Computed values

compound; system; method; remark; lower limit of log10 of the uptake rate on TiN(100) over that on SiO2 (250 °C); lower limit of log10 of the uptake rate on TiN(100) over that on SiO2 (350 °C); upper limit of log10 of the uptake rate on TiN(100) over that on SiO2 (250 °C); upper limit of log10 of the uptake rate on TiN(100) over that on SiO2 (350 °C)
bare TiN(100) versus amorphous SiO2 with 4.1 OH per nm²; "initial uptake of tricarbonyl(trimethylenemethane)ruthenium after the inhibitor thiophene (100 Pa; a layer with a one-molecule gap in each cell wherever it stays), precursor at 10 Pa"; transition-state theory on r2SCAN+rVV10 (no better than guessing on published processes); "this method missed its lab check on sticking probabilities; first steps on ideal surfaces, not a film's selectivity; one patch of a glass that a learned potential made; the limits are for a further step that takes 1 s or no time; the reference surface relaxed to a lower form; the slab has a lower form; this approach missed its lab check on selectivity"; 3.7; -5.1; 8.7; 6.4